First-principles data

r²SCAN with spin–orbit coupling predicts that Zn2In2S5 in R3m (remark: The undoped crystal's own electrons and holes change the coefficient by 10 μV/K or more up to 10¹⁹ per cm³ at 600 K and up to 10¹⁹ at 900 K, and the second set's often at heavier doping and lower temperature too. Those values, of which some even have their sign reversed, hang on the gap, and on giving electrons and holes the same relaxation time. r2SCAN usually makes a gap too narrow. HSE06 gives these bands a gap of 0.85 eV) has an undoped electrical conductivity over relaxation time along the c axis at 900 K of 0.48 ×10¹⁸ per Ω m s.

r2SCAN meta-GGA gives LiCa₂SiN₃ in P2₁/c an effective mass of the electron polaron of 3.6 m_e.

r2SCAN meta-GGA gives Ir-193 Mossbauer data on BaLa₂Ir in R3̄m a quadrupole splitting ΔEQ of Ir of -0.74 mm/s, an electric field gradient (EFG) Vzz at iridium nuclei of -4.80 ×10²¹ V/m² and a (Vxx − Vyy)/Vzz at the Ir site of 0.00.

r²SCAN+rVV10 gives P-6m2 WN(10-10) on Fd-3m MgIn2S4(100) (remark: this method failed a lab check: work of separation) a work of separation of 0.89 J/m2.

r2SCAN meta-GGA predicts that the 193Ir Mössbauer spectrum of CaCd2IrO6 in P21/c has a quadrupole splitting ΔEQ of Ir of -1.82 mm/s, an electric field gradient (EFG) Vzz at iridium nuclei of -10.5 ×10²¹ V/m² and a (Vxx − Vyy)/Vzz at the Ir site of 0.88.

r2SCAN meta-GGA gives Rb₄LiMn₃Br₁₂ in Im3̄m a Curie point temperature of 154 K, a molecular-field ordering temperature of 262 K, a paramagnetic Curie–Weiss temperature of 262 K and a magnon bandwidth of 61 meV.

r²SCAN+U predicts that Na₃Ni₂OsO₆ in C2/m has an Os quadrupolar coupling magnitude of 151 MHz and a highest NQR transition frequency for Os of 76.3 MHz.

r2SCAN meta-GGA gives a neutral cobalt vacancy defect (v_Co) in monoclinic NiCo₂Se₄ (Co-rich growth conditions) (remark: ends as Ni on Co's site, 4.4 Å from a vacancy of Ni) an E_f of 0.16 eV.

r²SCAN+rVV10 and r²SCAN gives C₇H₃N₂NaO₆ in P3₁21 a conduction-band polaron binding energy of 251 meV.

r2SCAN meta-GGA gives Ba2BiCoO5 in Cmc21 a paramagnetic Curie–Weiss temperature of -342 K, a magnon bandwidth of 48 meV, a highest magnon speed of 26 km/s and a minimum magnon velocity v_min of 0.53 km/s.

r2SCAN meta-GGA gives Au₂F₅ in C2/c an electric field gradient (EFG) Vzz at gold nuclei of -17.2 ×10²¹ V/m², a (Vxx − Vyy)/Vzz at the Au site of 0.74, an Au quadrupolar coupling magnitude of 228 MHz and a highest NQR transition frequency for Au of 124 MHz.

r2SCAN meta-GGA gives Sc4Ti3O12 in P1 an rms displacement of O along the a axis at 298 K of 0.075 Å, an rms vibrational amplitude of O in the b direction at 298 K of 0.078 Å and a root mean square atomic displacement (O, ∥ c, 298 K) of 0.078 Å.

r²SCAN with spin–orbit coupling predicts that CoRh4CuGa2 in P4/mmm has a μ_orb of Rh (spins ∥ c) of 0.021 Bohr magnetons, a m_orb(Co) for M ∥ [110] of 0.089 Bohr magnetons, a m_orb(Rh) for M ∥ [110] of 0.020 Bohr magnetons and a m_orb(Cu) for M ∥ [110] of 0.001 Bohr magnetons.

r²SCAN+rVV10 gives C₆H₄Cl₂N₂NiO in P2/c (evaluated at temperature T = 300 K) a median mean free path of heat-carrying phonons of 12 nm and a median relaxation time τ of the heat carriers of 5.2 ps.

HSE06 with a spin-orbit shift gives a bilayer with Bi₂Te₂S on top of GeH (remark: unreliable, as it has next to no gap) a computed energy gap of GeH of 1.952 eV and a computed energy gap of Bi₂Te₂S of 0.576 eV.

r²SCAN+U predicts that EuSbO2Cl in Cmcm has a Curie point temperature of 1.6 K, a molecular-field ordering temperature of 2.0 K, a paramagnetic Curie–Weiss temperature of 2.0 K and a magnon bandwidth of 0.25 meV.